| compound | symmetry | theory | result |
|---|---|---|---|
| zinc antimonate | #162 | r2SCAN+rVV10 | energy of formation -1.59 eV/atom |
| silicon carbide | #164 | PBE | net moment 0.00 μB/atom |
| LaNi3 | R-3m | r2SCAN | density 8.70 g/cm³; energy above competing phases 7 meV/atom; cohesive energy 4.73 eV/atom; states at Fermi level 0.97 per eV per atom |
| K4Au3F13 | #83 | r2SCAN | volume 16.8 Å³/atom |
| Rb3Mn2Pd2F12 | Cm | r2SCAN+U | largest atomic moment 4.10 μB; magnetisation 0.36 T; lead of parallel spins over the best other order -32 meV per magnetic atom |
| ScPt2Zn | #225 | r2SCAN | volume 15.8 Å³/atom |
| BePO2N | Cc | HSE06 | calculated least direct gap 8.13 eV; density 2.80 g/cm³; energy above competing phases -31 meV/atom |
| W2TeCl5 | #12 | r2SCAN+rVV10 | calculated band gap 1.20 eV |
| Cs2SiH2Br4 | #123 | G₀W₀@r2SCAN, before the exciton | calculated band gap by G0W0, before the exciton 5.86 eV |
| CrMoF6 | #225 | r2SCAN | bulk modulus 114 GPa |
| PrRe4B4 | #86 | PBE | density 12.94 g/cm³; energy above competing phases 29 meV/atom; states at Fermi level 0.57 per eV per atom |
| LaRe2B2 | I4/mmm | r2SCAN | net moment 0.00 μB/atom |
| BeB2O4 | #82 | r2SCAN | bulk modulus 227 GPa |
| Na4Ga2SnO7 | #4 | r2SCANh | calculated band gap 3.62 eV |
| IrVO4 | #109 | r2SCAN+rVV10 | density 8.33 g/cm³; energy above competing phases 25 meV/atom; cohesive energy 5.80 eV/atom |
| KFeWO5 | P321 | r2SCAN+U | energy of formation -1.99 eV/atom |